HSE06 + SOC predicts that valence-band holes in antifluorite Mg2Si has a 600 K Seebeck coefficient when doped to 1e+18 carriers per cubic centimeter of 480 μV K⁻¹, a 600 K Seebeck coefficient when doped to 1e+19 carriers per cubic centimeter of 444 μV K⁻¹, a 600 K Seebeck coefficient when doped to 1e+20 carriers per cubic centimeter of 252 μV K⁻¹ and a 600 K Seebeck coefficient when doped to 1e+21 carriers per cubic centimeter of 88 μV K⁻¹.
r2SCAN + SOC predicts that conduction electrons in MgGa2Se4 (I-4, No. 82) has a 600 K Seebeck coefficient when doped to 1e+18 carriers per cubic centimeter of -391 μV K⁻¹, a 600 K Seebeck coefficient when doped to 1e+19 carriers per cubic centimeter of -203 μV K⁻¹ and a 600 K Seebeck coefficient when doped to 1e+20 carriers per cubic centimeter of -73 μV K⁻¹.
HSE06 + SOC gives valence-band holes in Sr4MgRe2O12 (R-3m, No. 166) a 600 K Seebeck coefficient when doped to 1e+18 carriers per cubic centimeter of 821 μV K⁻¹, a 600 K Seebeck coefficient when doped to 1e+19 carriers per cubic centimeter of 623 μV K⁻¹, a 600 K Seebeck coefficient when doped to 1e+20 carriers per cubic centimeter of 425 μV K⁻¹ and a 600 K Seebeck coefficient when doped to 1e+21 carriers per cubic centimeter of 227 μV K⁻¹.
HSE06 + SOC predicts that electrons in cubic SrTiO3 (Pm-3m) has a 600 K Seebeck coefficient when doped to 1e+18 carriers per cubic centimeter of -691 μV K⁻¹, a 600 K Seebeck coefficient when doped to 1e+19 carriers per cubic centimeter of -494 μV K⁻¹, a 600 K Seebeck coefficient when doped to 1e+20 carriers per cubic centimeter of -299 μV K⁻¹ and a 600 K Seebeck coefficient when doped to 1e+21 carriers per cubic centimeter of -128 μV K⁻¹.
r2SCAN + SOC predicts that conduction electrons in LaBi5O9 (Cm, No. 8) has a 600 K Seebeck coefficient when doped to 1e+18 carriers per cubic centimeter of -640 μV K⁻¹, a 600 K Seebeck coefficient when doped to 1e+19 carriers per cubic centimeter of -442 μV K⁻¹, a 600 K Seebeck coefficient when doped to 1e+20 carriers per cubic centimeter of -244 μV K⁻¹ and a 600 K Seebeck coefficient when doped to 1e+21 carriers per cubic centimeter of -76 μV K⁻¹.
HSE06 + SOC gives holes in AgCuZnGeTe4 (I-4) a 600 K Seebeck coefficient when doped to 1e+18 carriers per cubic centimeter of -45 μV K⁻¹, a 600 K Seebeck coefficient when doped to 1e+19 carriers per cubic centimeter of 197 μV K⁻¹, a 600 K Seebeck coefficient when doped to 1e+20 carriers per cubic centimeter of 147 μV K⁻¹ and a 600 K Seebeck coefficient when doped to 1e+21 carriers per cubic centimeter of 57 μV K⁻¹.
r2SCAN + SOC predicts that holes in Cu2ZnGeTe3S (Cm) (remark: The undoped crystal's own electrons and holes change the coefficient by 10 μV/K or more up to 10¹⁹ per cm³ at 300 K, up to 10²⁰ at 600 K and up to 10²⁰ at 900 K, and the second set's often at heavier doping and lower temperature too. Those values, of which some even have their sign reversed, hang on the overlap, and on giving electrons and holes the same relaxation time. r2SCAN can close a real gap. HSE06 gives these bands a gap of 0.41 eV) has a 600 K Seebeck coefficient when doped to 1e+18 carriers per cubic centimeter of -7 μV K⁻¹, a 600 K Seebeck coefficient when doped to 1e+19 carriers per cubic centimeter of 16 μV K⁻¹, a 600 K Seebeck coefficient when doped to 1e+20 carriers per cubic centimeter of 129 μV K⁻¹ and a 600 K Seebeck coefficient when doped to 1e+21 carriers per cubic centimeter of 95 μV K⁻¹.
HSE06 + SOC gives valence-band holes in SnSe2 (R-3m, No. 166) a 600 K Seebeck coefficient when doped to 1e+18 carriers per cubic centimeter of 787 μV K⁻¹, a 600 K Seebeck coefficient when doped to 1e+19 carriers per cubic centimeter of 591 μV K⁻¹, a 600 K Seebeck coefficient when doped to 1e+20 carriers per cubic centimeter of 393 μV K⁻¹ and a 600 K Seebeck coefficient when doped to 1e+21 carriers per cubic centimeter of 197 μV K⁻¹.